Computed values

[r²SCAN] Y5CoGa2 (Pbam): average Bader charge of Y = 1.34 e, average Bader charge of Co = -2.48 e, average Bader charge of Ga = -2.12 e
[r²SCAN] Ta5Fe4Ru (P4/mmm): total DOS at the Fermi energy calculated with SOC = 0.58 per eV per atom, spin-orbit-corrected cohesive energy E_coh = 6.35 eV/atom
[r²SCAN] Cu1 F4 Pd1 (P2_1/c, No. 14): net magnetization = 0.15 T
[r²SCAN] Ge1 K1 Na1 O3 (Pna2_1, No. 33): principal component of the electric field gradient at the potassium site = 0.73 ×10²¹ V/m², potassium electric field gradient (EFG) asymmetry parameter = 0.91, abs(CQ) for K = 1.07 MHz, highest ν_NQR(K) = 0.601 MHz, principal component of the electric field gradient at the sodium site = 0.63 ×10²¹ V/m², sodium electric field gradient (EFG) asymmetry parameter = 0.74
[r²SCAN+U] Ca1 Ni2 O12 Sr3 W2 (P1, No. 1): bulk elastic modulus = 155 GPa
[r²SCAN] Pd5 Sn1 Zr1 (P4/mmm, No. 123): stiffness matrix element C11 = 209 GPa, stiffness matrix element C12 = 119 GPa, stiffness matrix element C13 = 136 GPa, stiffness matrix element C33 = 187 GPa, stiffness matrix element C44 = 76.8 GPa, stiffness matrix element C66 = 70.7 GPa
[r²SCAN+rVV10] LiLaSe2 (R-3m): distance between the nearest lithium and selenium atoms = 2.91 Å, distance between the nearest lanthanum and selenium atoms = 3.00 Å
[r²SCAN] Ga16 Ir7 Sc6 (Fm-3m, No. 225): computed Eg^SOC = 0.00 eV
[r²SCAN+rVV10 shifted to the HSE06 gap] Cl1 F3 Sn1 (R-3, No. 148): refractive index for 589 nm light polarised normal to the c axis = 1.54, refractive index along the c axis at 589 nm = 1.72
[r²SCAN+rVV10] Ag1 Au1 Se4 Sn2 (Fmm2, No. 42), tin-119 Mössbauer spectra: chemical isomer shift of tin relative to SnO2 or CaSnO3 = 2.60 mm/s, quadrupole splitting (QS) at the Sn site = 0.44 mm/s, principal component of the electric field gradient at the tin site = -4.67 ×10²¹ V/m², tin electric field gradient (EFG) asymmetry parameter = 0.95
[r²SCAN] As2 Co1 Fe1 La1 (I-4m2, No. 119): abs(CQ) for As = 31.1 MHz, highest ν_NQR(As) = 16.6 MHz
[r²SCAN shifted to the HSE06 gap] Ac1 O2 S1 Sc1 (P4mm, No. 99): refractive index n (λ → ∞) = 2.11, optical permittivity ε_opt = 4.43, refractive index n (λ = 589 nm) = 2.16, zero-frequency electronic birefringence Δn(0) = 0.023, refractive-index anisotropy at 589 nm = 0.035, Abbe number = 27
[r²SCAN] P4 Pd7 Tb3 (C2/m, No. 12): bulk elastic modulus = 144 GPa
[r²SCAN+rVV10] Cl7 Na3 Te1 (Cm, No. 8): average Bader volume per Na atom = 10.2 Å^3, average Bader volume per Te atom = 17.4 Å^3, average Bader volume per Cl atom = 34.4 Å^3
[r²SCAN+U] CuF2 (cupric fluoride) (Pbca, No. 61): magnetization M = 0.00 μB/atom
[r²SCAN] Rh1 Y1 Zn4 (F-43m, No. 216): E_f = -0.52 eV/atom
[r²SCAN] CoS2 (Pnma): average Bader volume per Co atom = 9.1 Å^3, average Bader volume per S atom = 17.3 Å^3
[r²SCAN+rVV10] C13H11N3O3S (C2, No. 5): number of 2p electrons per carbon atom in filled states = 2.6, carbon 2p band centre (filled states only, valence band top at zero) = -5.42 eV, number of 1s electrons per hydrogen atom in filled states = 0.6, hydrogen 1s band centre (filled states only, valence band top at zero) = -5.61 eV, number of 2p electrons per oxygen atom in filled states = 4.3, oxygen 2p band centre (filled states only, valence band top at zero) = -4.37 eV
[r²SCAN] Ba1 Ir3 Zn2 (P6/mmm, No. 191): bulk elastic modulus = 150 GPa
[r²SCAN] Ni8 Sb1 Sn2 (Immm, No. 71): Ni 3d partial density of states at the Fermi level per eV per Ni atom = 0.66, Sn 5s partial density of states at the Fermi level per eV per Sn atom = 0.050, Sn 5p partial density of states at the Fermi level per eV per Sn atom = 0.27, Sb 5s partial density of states at the Fermi level per eV per Sb atom = 0.038, Sb 5p partial density of states at the Fermi level per eV per Sb atom = 0.30
[r²SCAN] Co3Al3Si4 (Im-3m): stiffness matrix element C11 = 294 GPa, stiffness matrix element C12 = 93.7 GPa, stiffness matrix element C44 = 43.3 GPa
[r²SCAN+rVV10 shifted to the HSE06 gap] C7H16N2O9 (P2_12_12, No. 18): refractive index n (λ → ∞) = 1.55, optical permittivity ε_opt = 2.41, refractive index n (λ = 589 nm) = 1.57, zero-frequency electronic birefringence Δn(0) = 0.186, refractive-index anisotropy at 589 nm = 0.198, Abbe number = 60
[r²SCAN] As1 I1 O5 (Cc, No. 9): principal component of the electric field gradient at the arsenic site = -1.91 ×10²¹ V/m², arsenic electric field gradient (EFG) asymmetry parameter = 0.24, abs(CQ) for As = 14.4 MHz, highest ν_NQR(As) = 7.26 MHz, principal component of the electric field gradient at the iodine site = -78.4 ×10²¹ V/m², iodine electric field gradient (EFG) asymmetry parameter = 0.11
[r²SCAN+rVV10 shifted to the HSE06 gap] At1 Bi1 Se1 (P3m1, No. 156): refractive index n (λ → ∞) = 3.41, optical permittivity ε_opt = 11.6, refractive index n (λ = 589 nm) = 4.56, zero-frequency electronic birefringence Δn(0) = 0.205, refractive-index anisotropy at 589 nm = 0.747, lowest photon energy with direct absorption coefficient α_dir ≥ 1 μm⁻¹ = 1.93 eV